Task: estimate the ωB97M-V//ωB97X-D3(BJ) result for gaseous GaCl2(OH) (name: dichloro(hydroxo)gallium).
Answer: Ga 4s weight in the excess-electron MO of the relaxed anion 37 %, Cl 3p weight in the excess-electron MO of the relaxed anion 23 %, Ga 4p weight in the excess-electron MO of the relaxed anion 21 %, O 2p weight in the excess-electron MO of the relaxed anion 9 %, fraction of the relaxed anion's excess-electron orbital outside the occupied free-atom shells 8 % and √⟨r²⟩ of the excess-electron orbital at the anion's equilibrium structure 2.0 Å

Q: What does ωB97M-V//ωB97X-D3(BJ) give for gaseous GaClBr2 (name: dibromochlorogallium)?
A: The Ga 4s weight in the excess-electron MO of the relaxed anion is 35 %, the Br 4p weight in the excess-electron MO of the relaxed anion is 28 %, the Ga 4p weight in the excess-electron MO of the relaxed anion is 19 %, the Cl 3p weight in the excess-electron MO of the relaxed anion is 11 %, the fraction of the relaxed anion's excess-electron orbital outside the occupied free-atom shells is 7 % and the √⟨r²⟩ of the excess-electron orbital at the anion's equilibrium structure is 2.2 Å.